Q: What does BEEF-vdW give for RbNa2As (R-3m)?
A: The lowest optical phonon frequency at Γ (imaginary shown as negative) is 39.74 1/cm.

Q: What does PBEsol give for monoclinic Pb2Si3 (C2/m, No. 12) (remark: metallic, and in good metals electrons carry most of the heat; the lattice part leaves out scattering by electrons, so may be too high)?
A: The lowest optical phonon frequency at Γ (imaginary shown as negative) is 35.89 1/cm, the average lattice thermal conductivity at 300 K is 4.876 W/m·K and the directionally averaged lattice thermal conductivity at 300 K without isotope scattering is 4.913 W/m·K.